Ta4AlSi (I422), (100) surface, 9.3 Å film
functional: GGA-PBEsol
calculated band gap: 0.0 eV

Y3ScAg2 (P4/mmm)
functional: HSEsol
calculated band gap: 0.0 eV

Hf4Se, thin (100)-oriented layer, about 8 Å thick, with Sn for the outermost Hf
functional: HSE12s
calculated band gap: 0.0 eV

Y4Zn4AlPb (P4/m)
functional: vdW-DF3-opt2
calculated band gap: 0.0 eV